We ran PET-OMat-S (machine-learned potential) on Ag2CeAs2 in P-3m1 and found that its formation energy per atom is -0.61 eV atom⁻¹.
We ran EAM (force field) on the (110) surface of B19 TiAu in Pmma (6.1 Å film) and found that its surface energy σ is 1.24 J/m^2.
We ran RPBE on Co₂Ni₂AlIn₃ in I4mm (remark: doubtful: it includes the strain energy of another functional's geometry) and found that its energy relative to the composition-weighted average of CoNiIn₂ and CoNiAl₂ in their P4/mmm forms is 46.61 meV/atom.
When the (100) face of In₃P₂Sb in I-4m2 (4.3 Å film) is calculated with PBEsol, the surface energy σ is 0.46 J/m^2.
When a nanosheet of PbHgTe₂ in R3m (1 layer) is calculated with SCAN, the conduction-band effective mass is 0.04 m_0.
We ran PBE+D3(BJ) on phosphorus at the selenium position (PSe) (next to 2 Hf and 1 Zr) in HfZrSe₄ in P2₁/m (12.5% P) and found that its a is 8.783 Å, its length of lattice vector b is 3.690 Å, its cell parameter along the c axis is 8.715 Å, its average distance from the dopant site to its 3 nearest neighbors is 2.562 Å and its relative change in mean atomic volume is -3.459 %.
We ran r2SCAN on a nanosheet of Ge₂SSe in Pmc2₁ (2 layers) (remark: doubtful) and found that its E_vac − E_CBM is 3.36 eV.
When the (110) face of Ti₃Co₂NiSi₃ in Amm2 (7.0 Å film) is calculated with PBE, the avg. NN distance r_NN is 2.323 Å, the film thickness t from the outermost nuclear positions is 6.536 Å and the shortest interatomic distance is 2.229 Å.
When the (010) face of HfTaCrN₃ in Imm2 (8.7 Å film) is calculated with AM05, the magnetic moment per atom is 0.28 μB per atom.
When MgFe2O4 (spinel, Fd-3m) is measured, the ordered moment is 2.48 μB (for Fe, Fe3+ on octahedral B site, 14 mol% Mg on A sites, neutron diffraction). We ran LAK on MgFe2O4 in I41/amd and found that its largest local spin magnetic moment μ_spin is 4.145 μB.
We ran PBEsol on the (110) surface of ErAs in Fm-3m (4.0 Å film) (remark: not the ground state) and found that its largest local spin magnetic moment μ_spin is 2.626 μB.
When manganese at the chromium position (MnCr) in CuAlCr₄S₈ in I-4m2 (1 in 8) is calculated with HSE06, the calculated width of the largest electronic gap close to E_F is 0.418 eV, the calculated energy gap between occupied and unoccupied states is 0.418 eV, the total magnetization of the cell is 25 μB and the largest local spin magnetic moment μ_spin is 3.755 μB.
We ran SevenNet-l3i5 (machine-learned potential) on the (100) face of NiCu₅ in C2/m (6.1 Å film) and found that its surface energy σ is 1.18 J/m^2.
When the (11-20) face of Mg₂Hg₂S₃Se in R3m (10.5 Å film) is calculated with PET-OMAD-S (machine-learned potential), the surface energy σ is 0.38 J/m^2.
When Ga substituting for Sc in ScAlO3 perovskite in Pnma (1 in 8) is calculated with PBEsol, the a is 5.194 Å, the length of lattice vector b is 7.212 Å, the cell parameter along the c axis is 4.932 Å, the average distance from the dopant site to its 8 nearest neighbors is 2.291 Å and the relative change in mean atomic volume is -0.424 %.
We ran PBEsol on Fe₂Co in Fmmm and found that its density of states within about 0.2 eV of the Fermi energy is 0.784 states/eV per atom, its average band velocity magnitude at E_F is 3.572 10⁵ m/s, its electron spin polarization in an energy window around E_F is -26.19 % and its largest local spin magnetic moment μ_spin is 2.460 μB.